Simulation summary

r²SCAN predicts that orthorhombic CrMnAlB₂ (Amm2, #38) has an average QTAIM atomic volume of Cr of 10.7 Å^3, an average QTAIM atomic volume of Mn of 11.1 Å^3, an average QTAIM atomic volume of Al of 7.0 Å^3 and an average QTAIM atomic volume of B of 9.1 Å^3.
HSE gives BeBr2 (Ibam) a calculated E_g of 6.54 eV.
r²SCAN predicts that orthorhombic Ta₂Nb₁₀RhAu₃ (Pmmm, #47) has a mean atomic volume of 17.6 Å³ per atom.
r²SCAN predicts that monoclinic LaY₂ScS₄ (P2/m, #10) has an elastic modulus c44 of 74.2 GPa, an elastic modulus c55 of 74.8 GPa, an elastic modulus c66 of 49.5 GPa, an elastic modulus c15 of -34.6 GPa, an elastic modulus c25 of 33.8 GPa and an elastic modulus c35 of 0.1 GPa.
r²SCAN predicts that cubic Ag₃ZrF₈ (Pm3̄m, #221) has a magnetization of 0.072 T and a spin polarization ratio at the Fermi level of -100 %.
r²SCAN gives TlCeP2S6 (P21/c) a calculated minimum direct band gap of 0.98 eV and a calculated SOC-corrected band gap of 0.91 eV.
r²SCAN predicts that Er2(C2O4)(HPO3)2·4H2O (P-1) has an energy offset between the first and second valence bands of 0.04 eV.
r²SCAN+U gives NaFe2O3 (P21/m) a bandgap pressure coefficient α_P of -13.9 meV/GPa, a calculated band gap volume deformation potential of 1.79 eV, a calculated direct-gap volume deformation potential a_V of 0.85 eV, a fractional change in magnetic moment per fractional change in volume of 0.10 and a bulk modulus under hydrostatic loading of 129 GPa.
r²SCAN gives orthorhombic Bi₂HfF₁₁ (Ibam, #72) an ε″ (interband, 3 eV) of 0.31 and an ε″ (interband, 5 eV) of 1.0.
r²SCAN predicts that rhombohedral Na₆PtGe₂ (R3̄m, #166) has a bare intraband plasma frequency ħω_p of 2.28 eV, a lowest of the three principal unscreened plasma energies of 1.35 eV, a lowest bulk plasmon energy of 7.58 eV, a LSPR quality factor −ε′/ε″ (λ = 633 nm) of 0.75, a solar-weighted absorptance of an optically thick sample of 58 % and a T_vis of a 10 nm film of 68 %.
r²SCAN predicts that the 193Ir Mössbauer spectrum of orthorhombic TbIr₂B₂ (Fddd, #70) has an Ir Mössbauer shift δ (w.r.t. Ir metal) of 1.02 mm/s.
r²SCAN gives orthorhombic La₃IrPd₂ (Cmmm, #65) an ε″ (interband, 3 eV) of 12 and an ε″ (interband, 5 eV) of 10.
r²SCAN predicts that Pd3AuSn (Cmcm) has an average interband dielectric loss factor ε″ over the 800–2500 nm band of 34.
HSE predicts that monoclinic Rb₂K₃TlF₆ (C2/m, #12) has a calculated minimum direct band gap of 5.30 eV, a calculated SOC-corrected band gap of 5.04 eV and a calculated lowest direct energy gap with spin–orbit effects of 5.04 eV.
r²SCAN gives monoclinic Ni₇Pt₄Ge (Cm, #8) a calculated E_g of 0.00 eV.
r²SCAN shifted to the HSE06 gap predicts that monoclinic CeMgS₃ (P2₁/m, #11) has a calculated absorption threshold measured from the band-gap energy of 0.15 eV, a direct absorption onset at α = 10 μm⁻¹ of 1.39 eV, an α_dir(589 nm) of 36 per μm and an ideal solar cell efficiency for a 0.5 μm thick absorber with direct absorption only of 24.0 %.